{"compound": "orthorhombic TiSi(210) grown on tetragonal KAlF4(001)", "method": "r2SCAN+rVV10", "shortest distance across the interface [Å]": 3.43, "interfacial dipole [eV]": 0.81}
{"compound": "tetragonal TaO2(100) grown on tetragonal SrO2(001)", "method": "r2SCAN+rVV10", "shortest distance across the interface [Å]": 2.45, "interfacial dipole [eV]": -0.08}
{"compound": "Fm-3m LaMg3(111) on Fm-3m Na2O(111)", "method": "r2SCAN+rVV10", "shortest distance across the interface [Å]": 2.22, "interfacial dipole [eV]": 1.92}
{"compound": "Immm Ti3B4(001) on P42/mnm ZnF2(110)", "method": "r2SCAN+rVV10", "shortest distance across the interface [Å]": 2.01, "interfacial dipole [eV]": -1.98}
{"compound": "Fd-3m LaRh2(100) on I4/mmm Sr2ZnN2(001)", "method": "r2SCAN+rVV10", "shortest distance across the interface [Å]": 1.96, "interfacial dipole [eV]": 2.28}
{"compound": "skutterudite IrAs3(100) grown on cubic ZnGa2O4(100)", "method": "r2SCAN+rVV10", "shortest distance across the interface [Å]": 1.79}
{"compound": "rhombohedral Ti2O3(11-20) grown on B1 MgO(100)", "method": "r2SCAN+rVV10", "shortest distance across the interface [Å]": 1.99, "interfacial dipole [eV]": 1.81}
{"compound": "cubic AuZn(111) grown on hexagonal MoSe2(0001)", "method": "r2SCAN+rVV10", "shortest distance across the interface [Å]": 2.74, "interfacial dipole [eV]": 0.07}
{"compound": "face-centered cubic Au(100) grown on anti-K2NiF4-type Ca4Bi2O(001)", "method": "r2SCAN+rVV10", "shortest distance across the interface [Å]": 2.74, "interfacial dipole [eV]": 1.87}
{"compound": "cubic MgAu(110) grown on rhombohedral B(10-11)", "method": "r2SCAN+rVV10", "shortest distance across the interface [Å]": 2.25}
{"compound": "tetragonal Ba2ZrO4(001) grown on SiO2(001) [I-42d]", "method": "r2SCAN+rVV10", "shortest distance across the interface [Å]": 1.59}
{"compound": "Pnma PtGe(001) on Pnma SrZrO3(010)", "method": "r2SCAN+rVV10", "shortest distance across the interface [Å]": 1.88, "interfacial dipole [eV]": 1.72}
{"compound": "NaCl-type LaBi(100) grown on rhombohedral AlF3(10-14)", "method": "r2SCAN+rVV10", "shortest distance across the interface [Å]": 2.39, "interfacial dipole [eV]": -1.80}
{"compound": "orthorhombic PtSi(100) grown on cubic AlP(110)", "method": "r2SCAN+rVV10", "shortest distance across the interface [Å]": 2.20, "interfacial dipole [eV]": 0.23}
{"compound": "I4/mcm Ta2B(101) on R-3m GeSb2Te4(0001)", "method": "r2SCAN+rVV10", "shortest distance across the interface [Å]": 2.59, "interfacial dipole [eV]": -0.78}
{"compound": "rhombohedral PdCoO2(0001) grown on trigonal GeO2(10-11)", "method": "r2SCAN+rVV10", "shortest distance across the interface [Å]": 1.96}
{"compound": "Fm-3m Cu(110) on F-43m CdSe(110)", "method": "r2SCAN+rVV10", "shortest distance across the interface [Å]": 2.46, "interfacial dipole [eV]": -0.04}
{"compound": "Pm-3n Nb3Ge(100) on P63mc BeO(10-10)", "method": "r2SCAN+rVV10", "shortest distance across the interface [Å]": 2.17, "interfacial dipole [eV]": 0.31}
{"compound": "tetragonal FePd(100) grown on α-Li3N(10-10)", "method": "r2SCAN+rVV10", "shortest distance across the interface [Å]": 1.90, "interfacial dipole [eV]": 3.04}
{"compound": "cubic Laves phase PrMg2(111) grown on cuprite Cu2O(111)", "method": "r2SCAN+rVV10", "shortest distance across the interface [Å]": 2.26, "interfacial dipole [eV]": -0.86}
{"compound": "cubic RuAl(100) grown on orthorhombic SrHfO3(010)", "method": "r2SCAN+rVV10", "shortest distance across the interface [Å]": 2.10, "interfacial dipole [eV]": 0.79}
{"compound": "TiSi2(010) [Cmcm] grown on tetragonal AlInP2(001) [zincblende (100)]", "method": "r2SCAN+rVV10", "shortest distance across the interface [Å]": 2.47, "interfacial dipole [eV]": -0.37}
{"compound": "cubic Laves phase LuIr2(110) grown on orthorhombic CaTiO3(100)", "method": "r2SCAN+rVV10", "shortest distance across the interface [Å]": 2.06, "interfacial dipole [eV]": -0.23}
{"compound": "P63/mmc Ti2AlN(0001) on I-42d MgGeP2(100)", "method": "r2SCAN+rVV10", "shortest distance across the interface [Å]": 2.34, "interfacial dipole [eV]": -0.49}